| Crystal | Space group | Case | Method | Remark | Result |
|---|---|---|---|---|---|
| AlCo3Sc2 | No. 194 | in the unit cell of Sc2Co3In | GGA-PBEsol | - | density of states within about 0.4 eV of the Fermi energy 1.128 states/eV per atom; spin polarization near E_F -41.12 %; Voigt–Reuss–Hill shear modulus 33.79 GPa; Young's modulus (Voigt–Reuss–Hill average) 89.65 GPa; C11 167.9 GPa; C12 89.13 GPa |
| GaAg2ZnLa4 | No. 166 | R-3m chemical order, 50% hetero-pairs | r²SCAN | - | density of states within about 0.4 eV of the Fermi energy 0.924 states/eV per atom; total energy with respect to the R-3m configuration with 100% unlike-atom pairs -9.547 meV per atom |
| FeIr3 | No. 63 | +2% (001) biaxial strain, out-of-plane dimension fixed | r²SCAN | - | density of states within about 0.4 eV of the Fermi energy 0.883 states/eV per atom; maximum spin magnetic moment on a single atom 3.146 μB |
| ordered SrPbSi0.5Ge0.5 | No. 74 | - | GGA-PBEsol | - | density of states within about 0.4 eV of the Fermi energy 0.649 states/eV per atom |
| PdCoSrO6 | No. 162 | -1% [0001] uniaxial strain | optPBE-vdW | doubtful: a missing or small moment may come from starting with too little spin, or none | density of states within about 0.4 eV of the Fermi energy 0.698 states/eV per atom; spin polarization near E_F -19.83 % |
| PbZnPt3Sb | No. 11 | - | GGA-PBEsol | - | density of states within about 0.4 eV of the Fermi energy 0.373 states/eV per atom; energy per atom referenced to the Amm2 atomic arrangement -10.75 meV per atom |
| CrTiMo2N4 | No. 74 | - | GGA-PBEsol | - | density of states within about 0.4 eV of the Fermi energy 0.588 states/eV per atom; spin polarization near E_F 16.95 %; maximum spin magnetic moment on a single atom 2.434 μB |
| ordered Ba0.5Sr0.5MgAg | No. 42 | - | r²SCAN | - | density of states within about 0.4 eV of the Fermi energy 0.618 states/eV per atom |
| PdCoFe10 | No. 12 | +2% [010] uniaxial strain | LDA | - | density of states within about 0.4 eV of the Fermi energy 0.854 states/eV per atom; spin polarization near E_F -24.00 %; maximum spin magnetic moment on a single atom 2.712 μB |
| CoNi5S8 | F-43m | +2.4% uniaxial strain along [110] | r²SCAN | - | density of states within about 0.4 eV of the Fermi energy 0.553 states/eV per atom; ΔE vs. the undeformed cell 3.695 meV per atom; uniaxial stress (tension positive) 3.470 GPa |
| Ni4TiHf2Ge4 | No. 71 | - | GGA-PBEsol | - | density of states within about 0.4 eV of the Fermi energy 0.450 states/eV per atom; Voigt–Reuss–Hill shear modulus 93.74 GPa; Young's modulus (Voigt–Reuss–Hill average) 238.3 GPa; ν_VRH 0.271; longitudinal sound velocity v_l (polycrystalline) 5.495 km s⁻¹; shear sound speed (polycrystalline) 3.079 km s⁻¹ |
| Pt4Fe5 | No. 139 | ferromagnetic | TM | - | density of states within about 0.4 eV of the Fermi energy 0.902 states/eV per atom; spin polarization near E_F -45.44 %; maximum spin magnetic moment on a single atom 2.850 μB |